Calculated properties

* C6Mn23 (Fm-3m), Li replacing Mn (3-fold site), 1 in 23: PBEsol (remark: doubtful) near-Fermi-level density of states (DOS, window half-width ≈ 0.4 eV) 1.040 states/eV per atom, near-E_F spin polarization 7.60 %, net spin magnetization integrated over the cell 8.589 μB, maximum local spin moment 1.884 μB
* perovskite O3TiY, Mg replacing Y, 1 in 8: r²SCAN0 calculated widest DOS gap near the Fermi level E_F 2.762 eV, calculated HOMO-LUMO gap 1.164 eV, net spin magnetization integrated over the cell 7 μB, maximum local spin moment 0.747 μB [lab value: undoped O3TiY (orthorhombic perovskite, Pnma): band gap = 1.0 eV (Mott gap)]
* BMg2 (P-3m1): r2SCAN unit-cell edge length a 3.138 Å, unit cell dimension c 11.08 Å, mass density 2.087 g/cm^3, average nearest-neighbor distance 2.462 Å, average nearest-neighbor distance around B (CN = 3) 1.812 Å
* (110)-oriented β-tungsten surface, 15.1 Å film: HSE06 (remark: doubtful: it includes the strain energy of another functional's geometry) surface energy γ 4.10 J m⁻² [lab value: W (Im-3m): mean surface energy = 2.8 J/m² (solid-vapor surface)]
* AsSb2Sc4Te (P2/m), Bi replacing As, 1 in 4: r2SCAN unit-cell edge length a 7.122 Å, lattice parameter b 4.106 Å, unit cell dimension c 7.125 Å, average distance from the dopant site to its 6 nearest neighbors 2.978 Å, relative change in mean atomic volume 1.747 %
* IrO4Y (P21/c): MS-PBEl near-Fermi-level density of states (DOS, window half-width ≈ 0.4 eV) 0.574 states/eV per atom
* MoSTe (P3m1): LDA calculated HOMO-LUMO gap 0.000 eV
* Nb3Ni (Pm-3n), Cu replacing Ni, 1 in 8: r²SCAN+rVV10 substitutional energy 0.52 eV
* Cl2Cs2I2Sn (I4/mmm), neutral antisite Sn on the I sublattice, 35-atom cell, from the pure elements: WC (remark: doubtful: it includes the strain energy of another functional's geometry) E_form 4.36 eV
* SiGeBi2Te6 (P31m): B1WC calculated E_gap 1.20 eV
* titanite-type CaGe2O5 (C2/c), Si replacing Ge (6-fold site), 1 in 8: r²SCAN+rVV10 substitutional energy -2.93 eV
* CaGeO8P2 (C2/c), neutral Ca vacancy defect, 48-atom cell: SOGGA11 (remark: doubtful: the moment doesn't fit the electron count, so bands are partly filled on this k-mesh) net spin magnetization integrated over the cell 1.71 μB, maximum local spin moment 0.244 μB
* FeIrTi2 (P4/mmm): r2SCAN (remark: without LO-TO splitting) top zone-centre optical mode 353 cm-1
* TiTcPtAl (F-43m), neutral Ti-on-Pt antisite, 32-atom cell, from the pure elements: HSE06 (remark: doubtful: it includes the strain energy of another functional's geometry) E_form 2.75 eV
* GaIr4Sc5 (P4/mmm): PET-OMAD-S (machine-learned potential) (remark: doubtful: the cell is unstable against strain in DFT) elastic stiffness c44 85.75 GPa, Voigt-Reuss-Hill Poisson ratio ν_VRH 0.344
* (110)-oriented Al5Fe4Ga surface (P4/mmm), 6.2 Å film: HSE06 total magnetic moment per atom 0.93 Bohr magnetons per atom
* Y2SiS (I41/amd), (100) surface, 11.2 Å film: PBEsol near-Fermi-level density of states (DOS, window half-width ≈ 0.2 eV) 0.270 states/eV per atom
* Mg4RbSb3 (P4/mmm): PBEsol+D3(BJ) calculated widest DOS gap near the Fermi level E_F 0.531 eV, calculated HOMO-LUMO gap 0.531 eV
* zinc molybdate (P2/c), Si replacing Mo, 1 in 4: r2SCAN net spin magnetization integrated over the cell 2 μB, maximum local spin moment 0.668 μB
* ScHfAg4 (P4/mmm), (110) surface, 9.9 Å film: MS1 (remark: doubtful: it includes the strain energy of another functional's geometry) surface energy γ 1.30 J m⁻²
* AgAu2Ba8P (P2/m), neutral Au vacancy defect, 24-atom cell, from the pure elements: PBEsol E_form 1.51 eV
* (100)-oriented InO3Rh perovskite surface, 8.1 Å film: r2SCAN calculated E_g (direct) 0.683 eV
* L12 Pt3Ti, Sc replacing Pt, 16.7% Sc: r2SCAN average distance from the dopant site to its 12 nearest neighbors 2.804 Å, relative change in mean atomic volume 3.378 %
* Rb3KSn2I12 (P1): PBEsol atomic volume 41.1 Å³/atom